Computed values

- SiGe3O8 (Immm), -3% biaxial strain in the (001) plane: rigid-ion Morse (force field) strain energy per atom 37.15 meV per atom, mean in-plane normal stress in the tension-positive convention -22.93 GPa
- Sn₅MgO₆ (#99): r2SCAN+D3(BJ) formation energy per atom -1.60 eV atom⁻¹
- C15 CaNi₂, (001) biaxial strain, ε = -1.2%: LDA DOS within ~0.2 eV of E_F 0.907 states/eV per atom, strain energy per atom 2.091 meV per atom, mean in-plane normal stress in the tension-positive convention -2.025 GPa
- CaSrNb₂O₆ (#123): PBEsol average volume per atom 12.8 Å3/atom
- Mg₂Cu₂S₃Se (#156): SevenNet-l3i5 (machine-learned potential) G_VRH 15.56 GPa, E_Hill 43.01 GPa, C11 82.95 GPa, C12 50.38 GPa, C13 45.50 GPa, C33 98.17 GPa
- Ti₂MnFe (#123): MACE-MPA-0 (machine-learned potential) lowest ω_opt(Γ) (< 0 if imaginary) 166.9 cm-1
- Li₂SnF₆ (#162), +1% uniaxial strain parallel to [112̄0]: PBE (remark: without LO-TO splitting) ω_max(Γ) 529 cm-1
- WRe₃B₈ (#44), (001) biaxial strain, ε = +1.2%: PET-OMAD-S (machine-learned potential) strain energy per atom 6.364 meV per atom, mean in-plane normal stress in the tension-positive convention 9.143 GPa
- AuO₂ (#166): LDA (remark: doubtful: it includes the strain energy of another functional's geometry) energy relative to the Fmmm phase (form 1) -167.6 meV per atom
- SrFe₂ZrO₆ (#123): MACE-MPA-0 (machine-learned potential) (remark: without LO-TO splitting) ω_max(Γ) 656 cm-1
- H₂FeO₂, isolated sheet, under an in-plane biaxial strain of -1%: LDA work function 1.43 eV
- ThCr2Si2-type LuIr₂Si₂ (#139): SCAN DOS within ~0.2 eV of E_F 0.291 states/eV per atom
- Ru₇Rh (#38): PBEsol average volume per atom 13.3 Å3/atom
- Mg₄NSbBr₂ (#119): SevenNet-0 (machine-learned potential) lowest ω_opt(Γ) (< 0 if imaginary) -318.4 cm-1
- Ni₃Fe (#10): PBE total magnetic moment per atom 1.14 μ_B/atom; vs measured: Ni3Fe (Cu3Au type, Pm-3m): saturation moment per atom = 1.2 μB (ordered, approximate)
- Li2InAs (P63/mmc), at 2 GPa: PBEsol a-axis length 4.661 Å, c-axis lattice parameter 8.671 Å, ρ 4.144 g cm⁻³, average distance from each atom to its closest neighbor 2.760 Å, mean distance d_avg of the 3 nearest atoms from the As site 2.691 Å